Simulation summary

compound, case, method, remark, result
clean hexagonal La2O3(0001) surface, "reaction La(HCOO)2* + HCOOH(g) → La(HCOO)3* + H* (on O) at a top La atom (originally bonded to 6 O), cell area 1.20 nm²", rev-vdW-DF2//r2SCAN+rVV10, not checked against measurements, ligand uptake energy (negative = exothermic) -1.87 eV
an O vacancy with added 2 H near the interface of amorphous Al2O3 on amorphous In3GaZn2O8, 0.4 Å into the amorphous Al2O3 from interface 2, HSE06, one site in one model; the passivant doesn't stay bonded at the defect; the defect moves or rebonds away from this site; its depth differs with its charge, "net spin moment, q = +4 0.00 Bohr magnetons"
AlN, "Re(Al), minimum-energy configuration at every charge state", HSE06, not checked against measurements, "minimum eigenvalue of the elastic dipole tensor P(q = +1), electron chemical potential at the VBM (positive for a defect that expands the host) 4.1 eV; middle of the three eigenvalues of the elastic dipole P, charge state q = +1, Fermi level pinned at the VBM, P > 0 for expansion 5.6 eV; highest elastic dipole principal value for the defect with charge +1, Fermi level at the top of the valence band (expansion positive) 6.0 eV"
wurtzite Ga0.75Sc0.25N with 12.5% In on the cation sublattice, "zero stress, single Ga30Sc12In6N48 SQS, homogeneous polarization switching via the nonpolar h-BN-like phase", r2SCAN+rVV10, this method missed its lab check; real films switch at far lower fields, "forward intrinsic coercive field (maximum-slope estimate from the switching path) 22.8 MV/cm; E_c,int from the path's maximum slope, backward direction 22.8 MV/cm"
alpha-quartz SiO2, "P(Si), total magnetic moment 0 μB for q = +1 and 1 μB for q = 0", DD-r2SCAN, one charge is never the lowest (negative U), ε(+1/0) − E_v 8.24 eV; E_c − ε(+1/0) 2.34 eV
amorphous In-Ga-Zn oxide (In:Ga:Zn = 4:1:1), "In atom (bonded to 6 O at 2.12 to 2.25 Å), defect-free, quenched sample 4", r2SCAN, "such values missed their lab check, which had only other elements; a learned potential made the glass", nuclear quadrupole interaction constant C_Q(¹¹⁵In) 108 MHz; EFG asymmetry parameter η 0.51
elementary step *NO → *N + *O on the Si-terminated (111) surface of CoSi2, -, harmonic transition-state theory on r2SCAN+rVV10//rev-vdW-DF2, the same calculation in rev-vdW-DF2 missed its lab check on barriers, "200 °C forward rate constant, log10(k/s⁻¹) 8.6; 300 °C forward rate constant, log10(k/s⁻¹) 9.4; 400 °C forward rate constant, log10(k/s⁻¹) 10.0"
amorphous Si3N4 surface with 4.3 NH2 nm⁻² and 4.3 NH nm⁻², "reaction N-H* + Ru(EtCp)(NC4H4) → N-Ru(EtCp)* + pyrrole (Ru(EtCp)(NC4H4) = (ethylcyclopentadienyl)(pyrrolyl)ruthenium) at a full inhibitor layer of acetic acid (bound by AcOH + NH2* → C2H3O2* + NH3; 4.3 per nm²), less one molecule per cell,, supercell area of 1.16 nm²", r2SCAN+rVV10, one patch of a glass that a learned potential made; the slab has a lower form, Bader charge of the reacting Ru atom at the transition state 0.78 e
"RuCpEt(CO)2 adsorbed on TiN(111), with a full layer of O in the places of the next N", "coverage 1.08 per nm², intact", rev-vdW-DF2, not checked against measurements; an idealized termination, E_ad (negative values indicate attraction to the surface) -0.55 eV
Ta(CH2) adsorbed on Si-terminated TaSi2(10-12), -, RPBE//rev-vdW-DF2, the same calculation in rev-vdW-DF2 missed its lab check, formation energy referenced to solid Ta and gas-phase CH4 and H2 1.25 eV
amorphous Ga-Zn oxide (Ga:Zn = 2:1), "O atom (bonded to 2 Ga and 1 Zn; 2.93 Å from the defect) at interstitial H (charge -1; as H on metal; nearest metals Zn at 1.7 Å, Zn at 1.8 Å, Zn at 1.9 Å, Ga at 3.1 Å and Ga at 3.5 Å)", HSE06 on r2SCAN geometries, such values missed their lab check; a learned potential made the glass; usually not the lowest form at this charge; includes a lasting rearrangement of the glass, electric quadrupole coupling constant C_Q of the O-17 nucleus 5.65 MHz
gaseous BFI, name: fluoroiodoboron, ωB97X-D3(BJ), -, harmonic wavenumber of normal mode 1 of 3 in order of increasing frequency 272 cm-1; harmonic wavenumber of normal mode 2 of 3 in order of increasing frequency 588 cm-1; harmonic wavenumber of normal mode 3 of 3 in order of increasing frequency 1336 cm-1